Computed values

cerium ruthenium aluminum carbide (Ce2Ru2Al2C) in C2/m, -1.5% uniaxial strain along [100]; r2SCAN (remark: doubtful: the run may have ended in a false, metastable or unconverged electronic or spin state); mean density of states in a window of roughly ±0.2 eV centred on EF 1.338 states/eV per atom; spin polarization near EF 58.43 %; maximum spin magnetic moment on a single atom 0.707 Bohr magnetons
intermetallic TiRuRhAl in F-43m, +2.4% biaxial strain in the (110) plane; r2SCAN; average volume per atom 14.3 Å3/atom
nickel (Ni) in Pm-3n; MS-PBEl; net magnetic moment μ 0.72 μ_B/atom [expt.: Ni (fcc, Fm-3m): saturation moment per atom 0.6 μB]
Pb3STe2 in P3m1; PBEsol+D3(BJ); CBM effective mass 0.32 m_0
scandium silver selenide (Sc5AgSe8) in I-4; HSE06; theoretical Eg^dir 1.505 eV; hole conductivity effective mass (directional harmonic mean) 0.811 m_0
Be3N2 in P63/mmc; rMS-RPBEl; hole conductivity effective mass (directional harmonic mean) 0.764 m_0
intermetallic Au8Zn2Al in C2/m, -1% biaxial strain in the (100) plane; r2SCAN; largest Al–ligand distance in the first coordination shell 3.253 Å; (100) out-of-plane strain 1.590 %
Hf4Zr2FeAs2 in Amm2, -3% uniaxial strain along [010]; LDA; mean density of states in a window of roughly ±0.2 eV centred on EF 0.958 states/eV per atom
neodymium sulfide (NdS3) in Cmcm, at 2 GPa; BEEF-vdW; mean density of states in a window of roughly ±0.2 eV centred on EF 0.324 states/eV per atom; spin polarization near EF 44.96 %; maximum spin magnetic moment on a single atom 2.874 Bohr magnetons
PtPd2Cu6 in C2/m; PBEsol; length of lattice vector a 8.252 Å; b-axis length 3.720 Å; lattice constant c 7.786 Å; theoretical density 11.59 g/cc; mean distance to the closest neighbouring atom 2.563 Å; angle between the a and c axes of the conventional cell 108.9 degrees
NiAuSn8 in C222; PBEsol; formation energy -0.15 eV atom⁻¹
TiWO4 in C2/m; CHGNet 0.3.0 (machine-learned potential); lowest Γ-point phonon frequency excluding acoustic modes (imaginary reported as negative) 62.23 1/cm
intermetallic BaRuGa6 in P4/mmm; WC; theoretical electronic band gap 0.00 eV
chromium bismuth telluride (Cr2BiTe6) in P-31m, spins alternating (0001) planes; LDA; mean density of states in a window of roughly ±0.4 eV centred on EF 0.448 states/eV per atom; maximum spin magnetic moment on a single atom 3.022 Bohr magnetons
ordered Ti0.5Zr0.5N in P-6m2; HSE06; mean density of states in a window of roughly ±0.2 eV centred on EF 0.231 states/eV per atom; mean Fermi speed 5.884 10⁵ m/s
cesium rubidium tin fluoride (CsRbSnF6) in P312; PBEsol; theoretical electronic band gap 5.43 eV
intermetallic MgAu5Ag2 in I4/mmm, -1.5% biaxial strain in the (100) plane; MS-B86bl; mean density of states in a window of roughly ±0.2 eV centred on EF 0.290 states/eV per atom
COTe in R3m; r2SCAN+D3(BJ); Hill-averaged shear modulus GH 4.07 GPa; polycrystalline Young's modulus (Hill) 10.06 GPa; elastic modulus C11 9.59 GPa; elastic modulus C12 3.19 GPa; elastic modulus C13 1.51 GPa
sodium lithium silver fluoride (NaLiAgF6) in P-31c; OFR2 (remark: doubtful: the average over energy may be far from the value at the Fermi level itself, and can even change the other way); mean density of states in a window of roughly ±0.4 eV centred on EF 0.611 states/eV per atom
aluminum gallium magnesium oxide (AlGaMgO4) in R3m; PBEsol (remark: without LO-TO splitting); top zone-centre optical mode 706 1/cm
strontium indate (SrIn2O4) in I4/mmm; SCAN; hole conductivity effective mass (directional harmonic mean) 1.653 m_0
CsRb2MnO4 in I-42m; TASK; maximum spin magnetic moment on a single atom 1.902 Bohr magnetons
silver selenide (Ag2Se3) in Immm, on the lattice of Ag2Te3; r2SCAN+SOC; mean density of states in a window of roughly ±0.2 eV centred on EF 0.601 states/eV per atom
γ-zirconium monohydride in P42/mmc, +1.6% biaxial strain in the (001) plane; LDA (remark: without LO-TO splitting); top zone-centre optical mode 1347 1/cm